monoclinic BaRh(PO4)2 (space group C2/m) by r²SCAN → centroid of the phonon DOS 463 1/cm, Debye temperature from the mean lattice vibrational frequency 889 K, largest gap in the vibrational density of states (VDOS) 196 1/cm, ZPVE 86.2 meV/atom, specific heat at constant volume at 298 K 0.466 J/(g K)
calcite-type CoCO3, temp. 300 K by r²SCAN+U → κ_L,a 10 W m-1 K-1, lattice thermal conductivity along [010] 10 W m-1 K-1, κ_L along c 11 W m-1 K-1
trigonal Na2PtC2 (space group P-3m1) by r²SCAN → centre of the most intense infrared absorption band 561 1/cm, I_IR of the strongest band 287 km/mol, ΣI_IR 730 km/mol, highest longitudinal-optic (LO) polar mode frequency 568 1/cm
orthorhombic Ca2NbO3N (space group Cmc2_1) by r²SCAN → mean vibrational wavenumber of the Ca sublattice 228 1/cm, mean vibrational wavenumber of the Nb sublattice 258 1/cm, mean vibrational wavenumber of the O sublattice 400 1/cm, mean vibrational wavenumber of the N sublattice 519 1/cm
orthorhombic Ga2SeS2 (space group Imm2), temp. 600 K by r²SCAN → median speed of the phonons responsible for heat conduction along the easiest heat-flow direction 1.9 km/s, median τ_ph (heat carriers, highest-κ direction) 6.9 ps
orthorhombic CaMgB14 (space group Imma) by r²SCAN → vibrational free energy at 50 K 119 meV/atom, vibrational free energy at 100 K 119 meV/atom, vibrational free energy at 200 K 117 meV/atom, vibrational free energy at 298 K 111 meV/atom, vibrational free energy at 600 K 69 meV/atom, vibrational free energy at 1000 K -35 meV/atom
monoclinic AuBS2 (space group C2/c) by r²SCAN+rVV10 and r²SCAN → centre of the most intense infrared absorption band 675 1/cm, I_IR of the strongest band 537 km/mol, ΣI_IR 854 km/mol, highest longitudinal-optic (LO) polar mode frequency 730 1/cm
monoclinic Ba3Sr2CaTe6 (space group C2/m), holes by HSE06 + SOC → Seebeck coefficient (1e+18 cm⁻³ doping, 600 K) 556 uV/K, Seebeck coefficient (1e+19 cm⁻³ doping, 600 K) 360 uV/K, Seebeck coefficient (1e+20 cm⁻³ doping, 600 K) 177 uV/K, Seebeck coefficient (1e+21 cm⁻³ doping, 600 K) 51 uV/K